Calculated properties

Compound; Symmetry; System; Method; Cell length a [angstrom]; Unit-cell parameter b [angstrom]; c-axis lattice parameter [angstrom]; Mass per unit volume [g/cm3]; Average nearest-neighbor distance [angstrom]; Shortest bond length from Sb to its first coordination sphere [angstrom]
Al2AsSb; Pmn21; -1.5% uniaxial strain along [010]; DFT-PBEsol; 4.193; 8.273; 5.939; 4.040; 2.502; 2.634